Computed values

According to mTASK, huanzalaite (magnesium wolframate) (-0.5% biaxial strain in the (001) plane) (remark: doubtful) has a hole effective mass (harmonic mean over directions) of 2.518 m_e.